Simulation summary

Pd5SnSi (P4/mmm), neutral Pd vacancy (12-fold site), 28-atom cell by HSE06 -> electronic density of states near the Fermi level (within about 0.4 eV) 0.198 states/eV per atom
In6Au7Sb2(0001) slab (P-3m1), 18.7-Å-thick slab by PBEsol (remark: doubtful) -> electronic density of states near the Fermi level (within about 0.2 eV) 0.392 states/eV per atom
Sn2Cu2Pd(11-20) slab (P-6m2), 4.4-Å-thick slab by r2SCAN -> electron work function 4.63 eV
NbTa2TiC4 (P4mm) by r2SCAN -> calculated energy gap 0.00 eV
TaW (Fd-3m), (311) surface, 7.7 Å film by GAM -> electronic density of states near the Fermi level (within about 0.2 eV) 1.047 states/eV per atom
Ni2Mo (P6/mmm) by PET-OMat-S (machine-learned potential) -> single-crystal elastic constant C44 48.34 GPa, Poisson's ratio ν_H in the Hill approximation 0.335, polycrystalline longitudinal sound velocity 5.965 km s⁻¹, aggregate shear-wave velocity V_S 2.971 km s⁻¹, Debye temperature from elastic wave velocities 430.1 K
InCuMg2S4(100) slab (I-42m), 5.6-Å-thick slab by r²SCAN+D4 -> E_vac − E_CBM 3.68 eV
Cd5B3O9Cl (Cm) by rev-vdW-DF2 -> calculated largest energy gap near the Fermi level 1.925 eV, calculated HOMO-LUMO gap 1.925 eV
Cs2TlMnCl6 (Fm-3m), neutral Tl-on-Cs antisite, 40-atom cell by r²SCAN+rVV10 -> electronic density of states near the Fermi level (within about 0.4 eV) 0.159 states/eV per atom, degree of spin polarisation around E_F 89.54 %, net spin magnetisation per cell 16 Bohr magnetons, largest single-site spin moment (m_max) 4.048 Bohr magnetons
WNiGe (Pnma) by PBEsol -> formation enthalpy -0.10 eV atom⁻¹
BeCdSn2As4 (C2) by PBEsol -> volume 24.8 Å3/atom
M-TaTbO4(010) slab, 10.9-Å-thick slab by MGGAC -> largest single-site spin moment (m_max) 5.837 Bohr magnetons
Sn2Pb2SeTe3 (C2/m) by PBEsol -> bulk elastic modulus 47 GPa
In2AlTe4 (I-42m) by TM -> electronic density of states near the Fermi level (within about 0.4 eV) 0.327 states/eV per atom
Mg6S5Te (C222) by r2SCAN (remark: doubtful) -> reciprocal of the direction-averaged inverse hole effective mass 1.088 m_0
CuAgRuO4 (Imma), Co_Ru, 1/4 substitution by PBEsol (remark: doubtful: it relaxed to a cell whose proportions differ from the given one's by over 8%) -> electronic density of states near the Fermi level (within about 0.4 eV) 0.603 states/eV per atom, degree of spin polarisation around E_F -2.16 %, net spin magnetisation per cell 0.637 Bohr magnetons, largest single-site spin moment (m_max) 0.680 Bohr magnetons
ZnPd6W (P4/mmm), Au_Pd (next to 8 Pd, 2 W and 2 Zn), 1/24 substitution by PBEsol -> electronic density of states near the Fermi level (within about 0.4 eV) 0.502 states/eV per atom
chalcopyrite AlCuTe2, Na_Al, 1/8 substitution by PBEsol -> energy of substitution 0.74 eV
RuC2 (Pmmn) by PBEsol -> Debye temperature from elastic wave velocities 593.1 K
Pd2Se3 (R-3c), Te_Se, 1/24 substitution by r²SCAN+SOC -> electronic density of states near the Fermi level (within about 0.4 eV) 0.515 states/eV per atom
Y4Mg5Sr (P4/mmm), neutral Va_Mg (site 3 of 3), 40-atom host supercell, chemical potentials taken from the elemental phases by PET-OMAD-S (machine-learned potential) -> E_form 1.29 eV
NaScIn2Cl6 (R3), Mg substituting for In (site 2 of 2), 1 in 8 by r2SCAN -> calculated largest energy gap near the Fermi level 3.120 eV, calculated HOMO-LUMO gap 0.045 eV
SnMg2GeN4 (Pc), neutral Va_N (site 2 of 4), 32-atom host supercell, chemical potentials taken from the elemental phases by PBEsol -> E_form 2.66 eV
V5MnFe4 (P4/mmm), (110) surface, 4.0 Å film by PBEsol -> mean distance to the closest neighbouring atom 2.288 Å, film thickness (nucleus to nucleus) 2.026 Å, smallest interatomic separation 2.279 Å